DFT results

Sn₂Ge₃Si₇ [Cm, #8] by DFT (PBE) => average nearest-neighbor distance around Ge (CN = 4) 2.488 Å